Computed values

[MS2] orthorhombic ZnCu₂GeS₂Se₂ (Fmm2, orthorhombic) (remark: doubtful: it includes the strain energy of another functional's geometry): ΔH_f = -0.4 eV/atom
[WC] rhombohedral ZnCaGe₂O₆ (R3̄, rhombohedral): ΔH_f = -2.0 eV/atom
[r2SCAN+rVV10] monoclinic RuCoBr₆ (C2/m, monoclinic): ΔH_f = -0.6 eV/atom
[BLYP] orthorhombic In₄PtIrBa₂ (Amm2, orthorhombic) (remark: doubtful: it includes the strain energy of another functional's geometry): ΔH_f = -0.5 eV/atom
[WC] tetragonal W₅Ta₄Ti (P4/mmm, tetragonal) (remark: doubtful: it includes the strain energy of another functional's geometry): ΔH_f = -0.1 eV/atom
[r2SCAN+rVV10] tetragonal CoNb₄Zr (P4/mmm, tetragonal): ΔH_f = 0.1 eV/atom
[SevenNet-l3i5 (machine-learned potential)] NiMo5Ir2 (P-4m2): ΔH_f = -0.1 eV/atom
[vdW-DF] orthorhombic BiWTi₂Zr₄ (Amm2, orthorhombic) (remark: doubtful: it includes the strain energy of another functional's geometry): ΔH_f = 0.0 eV/atom
[r2SCAN] CdCoAl4O8 (F-43m): ΔH_f = -2.7 eV/atom
[PET-OMat-S (machine-learned potential)] rhombohedral NiCoTi₂Si₂ (R3m, rhombohedral): ΔH_f = -0.4 eV/atom
[LDA] tetragonal Ag₅F₄Br (I4/m, tetragonal) (remark: doubtful: it includes the strain energy of another functional's geometry): ΔH_f = -0.8 eV/atom
[PET-MAD-S 1.6 (machine-learned potential)] cubic AlHf₇N₂ (Fm3̄m, cubic): ΔH_f = -0.9 eV/atom
[r2SCAN] tetragonal Ga₂ZnCu₉ (P4/mmm, tetragonal) (remark: doubtful: it includes the strain energy of another functional's geometry): ΔH_f = -0.1 eV/atom
[r2SCAN+D3(BJ)] monoclinic VRbOI₄ (C2/m, monoclinic): ΔH_f = -1.4 eV/atom
[PET-OMat-S (machine-learned potential)] monoclinic Sn₂Ag₃Cu₃Sb₂ (Pm, monoclinic): ΔH_f = 0.1 eV/atom
[MS-PBEl] triclinic AlPS₂Se₂ (P1, triclinic): ΔH_f = -0.5 eV/atom
[r2SCAN+D3(BJ)-ATM] La2RhPdB2N2 (C222): ΔH_f = -1.2 eV/atom
[HSE06] cubic BiRuCa₂O₆ (Fm3̄m, cubic): ΔH_f = -1.7 eV/atom
[PBEsol] orthorhombic ordered PbZn₃Se₂Te₁.₅S₀.₅ (Fmm2, orthorhombic): ΔH_f = -0.4 eV/atom
[TM] trigonal PtHf₃Te₈ (P3̄m1, trigonal) (remark: doubtful: it includes the strain energy of another functional's geometry): ΔH_f = -0.7 eV/atom
[optPBE-vdW] Pt3CoCu6Al2 (Cm) (remark: doubtful: it includes the strain energy of another functional's geometry): ΔH_f = -0.3 eV/atom
[LAK] trigonal Bi₂CdO₆ (P3̄1m, trigonal): ΔH_f = -1.0 eV/atom
[r2SCAN+D3(BJ)-ATM] tetragonal TiGeO₄ (I4̄, tetragonal): ΔH_f = -2.5 eV/atom
[WC] tetragonal ordered PbS₀.₂₅Se₀.₅Te₀.₂₅ (P4mm, tetragonal) (remark: doubtful: it includes the strain energy of another functional's geometry): ΔH_f = -0.5 eV/atom